crystal	symmetry	system	method	remark	result	lab value
Mg$_{2}$CdO$_{3}$	P$\bar{3}$m1	aluminum atom occupying a magnesium lattice site (Al$_\text{Mg}$)	r²SCAN with HSE06 band edges	further charges may be stable	transition level above valence band (+1/0) 3.62 eV; transition level below conduction band (+1/0) 0.03 eV	-
BaAl4O7	Pmn21	Al vacancy, site 4b at 0.25 0.18 0.47	r²SCAN with HSE06 band edges	further charges may be stable	transition level above valence band (-1/-3) 2.87 eV; transition level below conduction band (-1/-3) 3.18 eV	-
polonium(IV) oxide	Fm$\bar{3}$m	interstitial polonium (Po$_\text{i}$)	r²SCAN with HSE06 band edges	-	transition level above valence band (+6/+5) 0.86 eV; transition level below conduction band (+6/+5) 1.72 eV; transition level above valence band (+5/+4) 0.93 eV; transition level below conduction band (+5/+4) 1.65 eV; transition level above valence band (+4/+2) 1.54 eV; transition level below conduction band (+4/+2) 1.04 eV	-
Ag$_{2}$MgGeO$_{4}$	I$\bar{4}$	lithium atom occupying a magnesium lattice site (Li$_\text{Mg}$)	r²SCAN with HSE06 band edges	further charges may be stable	transition level above valence band (0/-1) 1.01 eV; transition level below conduction band (0/-1) 0.97 eV	-
Zr$_{3}$TiO$_{8}$	I$\bar{4}$2m	interstitial titanium (Ti$_\text{i}$)	HSE06	further charges may be stable	transition level above valence band (+2/+1) 3.93 eV; transition level below conduction band (+2/+1) 1.20 eV; transition level above valence band (+1/0) 4.18 eV; transition level below conduction band (+1/0) 0.95 eV	-
BiSbTe$_{3}$	P2/m	zirconium atom occupying a bismuth lattice site (Zr$_\text{Bi}$)	HSE06	further charges may be stable	transition level above valence band (+1/0) 0.64 eV; transition level below conduction band (+1/0) 0.00 eV	-
dirubidium tungstate	C2/m	tantalum atom occupying a tungsten lattice site (Ta$_\text{W}$)	DD-RSH-CAM	further charges may be stable	transition level above valence band (+1/-1) 3.82 eV; transition level below conduction band (+1/-1) 4.93 eV	-
antiperovskite Mg$_{3}$BiN	-	oxygen atom occupying a nitrogen lattice site (O$_\text{N}$)	DD-RSH-CAM	-	transition level above valence band (+1/0) 1.12 eV; transition level below conduction band (+1/0) 0.00 eV	-
M-type lutetium orthotantalate	-	lutetium on the tantalum site (Lu$_\text{Ta}$)	HSE06	further charges may be stable	transition level above valence band (0/-1) 0.79 eV; transition level below conduction band (0/-1) 4.93 eV; transition level above valence band (-1/-2) 1.33 eV; transition level below conduction band (-1/-2) 4.39 eV	-
BaSrZn$_{2}$O$_{2}$Se$_{2}$	P3m1	fluorine atom occupying a selenium lattice site (F$_\text{Se}$), at (0, 0, 0.7), Wyckoff 1a	r²SCAN with HSE06 band edges	further charges may be stable	transition level above valence band (+1/-1) 2.40 eV; transition level below conduction band (+1/-1) 0.73 eV	-
2H-molybdenum(IV) selenide	-	molybdenum vacancy (V$_\text{Mo}$)	r²SCAN+rVV10 with HSE06 band edges	-	transition level above valence band (+1/0) 0.07 eV; transition level below conduction band (+1/0) 1.32 eV; transition level above valence band (0/-1) 0.46 eV; transition level below conduction band (0/-1) 0.94 eV; transition level above valence band (-1/-2) 0.98 eV; transition level below conduction band (-1/-2) 0.41 eV	-
Sr$_{3}$AlP$_{3}$	Cmce	lithium atom occupying a strontium lattice site (Li$_\text{Sr}$), Wyckoff site 8f, x = 0, y = 0.17, z = 0.15	DD-RSH-CAM	further charges may be stable	transition level above valence band (0/-1) 0.36 eV; transition level below conduction band (0/-1) 1.65 eV	-
CdPdF$_{6}$	R$\bar{3}$	interstitial fluorine (F$_\text{i}$)	HSE06	-	transition level above valence band (0/-1) 2.43 eV; transition level below conduction band (0/-1) 1.65 eV	-
hafnium zirconate	Pc	hydrogen interstitial adjacent to a zirconium vacancy (H$_\text{i}$–V$_\text{Zr}$), atomically ordered alloy	PBE0	-	transition level above valence band (-1/-3) 2.06 eV	-
C$_{14}$H$_{13}$N$_{5}$O$_{5}$	P$\bar{1}$	oxygen vacancy (V$_\text{O}$), Wyckoff position 2i (0.38, 0.73, 0.93)	DD-RSH-CAM	further charges may be stable	transition level above valence band (+1/0) 0.85 eV; transition level below conduction band (+1/0) 3.11 eV	-
hexagonal lanthanum sesquioxide	-	zirconium atom occupying a lanthanum lattice site adjacent to a germanium atom occupying a lanthanum lattice site (Zr$_\text{La}$–Ge$_\text{La}$)	HSE06	Ge_La–Zr_La(0) has rearranged away from the named sites; the host may rearrange around Ge_La–Zr_La(0)	transition level above valence band (+2/0) 3.28 eV; transition level below conduction band (+2/0) 2.03 eV; transition level above valence band (0/-2) 4.35 eV; transition level below conduction band (0/-2) 0.95 eV	-
Sn5(BF4)F9	P21/c	F vacancy, site 4e at 0.12 0.02 0.5	HSE06	further charges may be stable	transition level above valence band (+1/0) 3.11 eV; transition level below conduction band (+1/0) 1.81 eV; transition level above valence band (0/-1) 3.21 eV; transition level below conduction band (0/-1) 1.71 eV	-
wurtzite gallium mononitride	P6$_{3}$mc	cadmium atom occupying a gallium lattice site adjacent to an aluminum atom occupying a gallium lattice site (Cd$_\text{Ga}$–Al$_\text{Ga}$)	HSE06	-	transition level above valence band (0/-1) 0.47 eV; transition level below conduction band (0/-1) 2.73 eV	-
Zn$_{3}$BeTe$_{4}$	P$\bar{4}$3m	zinc on the tellurium site (Zn$_\text{Te}$)	DD-RSH-CAM	-	transition level above valence band (+2/+1) 0.92 eV; transition level below conduction band (+2/+1) 2.24 eV; transition level above valence band (+1/0) 1.12 eV; transition level below conduction band (+1/0) 2.03 eV; transition level above valence band (0/-1) 1.72 eV; transition level below conduction band (0/-1) 1.44 eV	-
barium metagermanate	P2$_{1}$2$_{1}$2$_{1}$	nitrogen atom occupying an oxygen lattice site (N$_\text{O}$), at (0.21, 0.29, 0.95), Wyckoff 4a	HSE06	-	transition level above valence band (+2/+1) 1.11 eV; transition level below conduction band (+2/+1) 4.37 eV; transition level above valence band (+1/0) 1.90 eV; transition level below conduction band (+1/0) 3.58 eV; transition level above valence band (0/-1) 2.26 eV; transition level below conduction band (0/-1) 3.23 eV	-
24R-carborundum	-	nitrogen atom occupying a carbon lattice site (N$_\text{C}$), at (0, 0, 0.11), Wyckoff 3a	HSE06	-	transition level above valence band (+1/0) 2.54 eV; transition level below conduction band (+1/0) 0.07 eV	SiC (4H, P63mc): defect level below the conduction band 33 meV (for N, 298 K, donor, N concentration 6e16 cm-3); SiC (6H, P63mc): defect level below the conduction band 85 meV (for N, donor, approximate)
Ga$_{3}$AlO$_{6}$	P$\bar{1}$	silicon atom occupying a gallium lattice site (Si$_\text{Ga}$), Wyckoff position 2i (0.11, 0.18, 0.7)	HSE06	-	transition level above valence band (+1/0) 4.59 eV; transition level below conduction band (+1/0) 0.04 eV	-
V$_{2}$O$_{3}$(SeO$_{3}$)$_{2}$	P2$_{1}$/c	silicon atom occupying a vanadium lattice site (Si$_\text{V}$), reduced coordinates (0.04, 0.17, 0.43), position 4e	HSE06	further charges may be stable	transition level above valence band (+1/-1) 1.40 eV; transition level below conduction band (+1/-1) 1.90 eV	-
SiSeS	C2/m	manganese atom occupying a silicon lattice site (Mn$_\text{Si}$)	HSE06	-	transition level above valence band (0/-1) 1.12 eV; transition level below conduction band (0/-1) 2.02 eV; transition level above valence band (-1/-2) 2.39 eV; transition level below conduction band (-1/-2) 0.75 eV	-
BaBi$_{2}$B$_{4}$O$_{10}$	P2$_{1}$/c	potassium atom occupying a barium lattice site (K$_\text{Ba}$)	r²SCAN with HSE06 band edges	further charges may be stable	transition level above valence band (0/-1) 0.81 eV; transition level below conduction band (0/-1) 3.89 eV	-
LaMg$_{2}$NbN$_{4}$	Pmn2$_{1}$	zirconium atom occupying a lanthanum lattice site (Zr$_\text{La}$)	DD-RSH-CAM	further charges may be stable	transition level above valence band (+1/0) 3.53 eV; transition level below conduction band (+1/0) 0.43 eV	-
C$_{8}$H$_{8}$O$_{2}$	P2$_{1}$/c	nitrogen atom occupying an oxygen lattice site (N$_\text{O}$), reduced coordinates (0.24, 0.72, 0.47), position 4e	HSE06	-	transition level above valence band (0/-1) 2.06 eV; transition level below conduction band (0/-1) 1.63 eV	-
HfO2	Pca21	Mg on Hf's site next to interstitial H	r²SCAN	the host may rearrange around Mg_Hf–H_i(+2); a lower state of Mg_Hf–H_i(+2) may be missing; the host may rearrange around Mg_Hf–H_i(+1)	transition level above valence band (+2/+1) -0.30 eV	-
indium sesquiselenide	Cc	selenium on the indium site (Se$_\text{In}$), at (0.03, 0.26, 0.5), Wyckoff 4a	DD-RSH-CAM	further charges may be stable	transition level above valence band (+3/0) 0.54 eV; transition level below conduction band (+3/0) 1.28 eV; transition level above valence band (0/-1) 0.67 eV; transition level below conduction band (0/-1) 1.14 eV	-
β-gallium sesquioxide	C2/m	nitrogen atom occupying an oxygen lattice site adjacent to a hafnium atom occupying a gallium lattice site (N$_\text{O}$–Hf$_\text{Ga}$)	PBE0	-	transition level above valence band (+3/+2) 1.31 eV; transition level above valence band (+2/+1) 1.72 eV; transition level above valence band (+1/0) 2.09 eV	-
β-GeSe2	P21/c	F on Se's site, site 4e at 0.23 0.12 0.9	r²SCAN+rVV10 with HSE06 band edges	-	transition level above valence band (0/-1) 1.34 eV; transition level below conduction band (0/-1) 1.09 eV	-
Ca$_{2}$GeSiN$_{4}$	I$\bar{4}$	oxygen atom occupying a nitrogen lattice site (O$_\text{N}$)	HSE06	-	transition level above valence band (+1/-1) 3.22 eV; transition level below conduction band (+1/-1) 1.79 eV	-